| Compound | Space group | Method | Result |
|---|---|---|---|
| Sr-Cu-In compound SrCu2In3 | Cmcm | r²SCAN | average Bader volume of Sr 21.9 Å3; average Bader volume of Cu 17.1 Å3; average Bader volume of In 26.0 Å3 |
| Co-Ni-Al compound Co5NiAl6 | Cmmm | r²SCAN | average Bader volume of Co 17.9 Å3; average Bader volume of Ni 17.4 Å3; average Bader volume of Al 5.2 Å3 |